| Crystal | Case | Method | Remark | r_min(Mo–C), charge state q = +2 [Å] |
|---|---|---|---|---|
| zincblende SiC | Mo interstitial (Mo_{i}) | r2SCAN | this charge state isn't settled | 2.00 |